Calculated properties

At the r²SCAN ΔSCF on r²SCAN+rVV10 geometries level, a surface Mo atom (bonded to O and 10 Mo, and to Br of the adsorbate; 1.1 Å below the adsorbate-free surface's top heavy atom) beside reacted HBr (split into Br (on Mo) and H (on Mo)) on Mo(110) surface with a 1/2 ML (2×1) oxygen overlayer in threefold sites (areal coverage of 0.89 per square nanometer) (remark: other products may be lower) shows a Mo 3d5/2 binding energy (referenced to the Fermi level, calibrated to one measured line) of 228.10 eV, a Mo 3d5/2 chemical shift referenced to the substrate's own Mo 3d5/2 line of 0.20 eV, a Mo 3d5/2 core-level shift excluding final-state screening, relative to the same line of the substrate of 0.34 eV and a final-state (screening) contribution to the Mo 3d5/2 binding energy shift from the substrate line of -0.14 eV.